DFT results

| Compound | Space group | Method | Formation energy from the elements [eV atom⁻¹] | measured |
|---|---|---|---|---|
| RhIn2 | Fddd | r²SCAN | -0.42 | - |
| CuAlSi2P4 | I-4 | HSE06+D3 | -0.38 | - |
| pentavanadium octasulfide | P6_3/mmc | r²SCAN | -1.18 | - |
| TiWMnCo3Ge3 | Pmn21 | r²SCAN | -0.25 | - |
| Ba2FeO3I | P4/nmm | r2SCAN+rVV10 | -2.41 | - |
| K12SiTe3F10 | R-3m | HSE | -2.40 | - |
| TlCo3S5 | C2/m | r²SCAN | -0.47 | - |
| ZrSi | Cmcm | r²SCAN | -0.80 | ZrSi (FeB type, Pnma): formation enthalpy = -37 kcal/mol (298 K) |
| W3B2C2 | P6_3/mmc | r²SCAN | -0.26 | - |
| Bi4GaGe4O14(AsO4) | Pm | HSE | -1.50 | - |
| FeCo3Ga4 | Im-3m | r²SCAN | -0.13 | - |
| Co3CuAl4 | Im-3m | r²SCAN | -0.45 | - |
| CuAu6Al2 | Fmmm | r²SCAN | -0.24 | - |
| BeGe20Si10N40 | Pm | r²SCAN | -0.52 | - |
| Ba2Sr3BiCuTi5O18 | P3 | r²SCAN | -2.99 | - |
| PbTa7O19 | P2 | r²SCAN | -2.90 | - |
| SbTe5 | P2/m | r2SCAN+rVV10 | 0.01 | - |
| gallium bismuthide | P-3m1 | r2SCAN+rVV10 | 0.16 | - |
| RbMn7Ge2 | Cmcm | r²SCAN | -0.06 | - |
| Cs2Sc4O7 | P21/c | r2SCAN+rVV10 | -3.33 | - |
| (AsH3)(H2S)3(As4S4)4 | P1 | r2SCAN+rVV10 | -0.14 | - |
| Na2SrHf2N4 | R-3m | r²SCAN | -1.22 | - |
| Ca2VN3 | C2/c | r²SCAN | -1.41 | - |
| (NH4)2ThW6(HS3)2(S2)4S2Cl12 | P-1 | HSE06+D3 | -0.75 | - |
| LiRaBiTe3 | Cmcm | r2SCAN+rVV10 | -1.09 | - |
| Y3Hf4N8 | C2/m | r²SCAN | -1.94 | - |
| BaRh8Ga6Bi2 | P4/mmm | r²SCAN | -0.67 | - |
| TlBa2F7 | R-3 | SCAN | -3.32 | - |
| La2NI2 | R-3m | r2SCAN+rVV10 | -1.62 | - |
| Na4Au2Se | I4/mmm | r2SCAN+rVV10 | -0.64 | - |
| InGaTa4Te4 | P2/m | r²SCAN | -0.36 | - |
| pyrite-type SiO2 | Pa-3 | r²SCAN | -2.48 | SiO2 (cristobalite): formation enthalpy = -909.5 kJ/mol, or -3.142 eV/atom (298 K, marked uncertain) |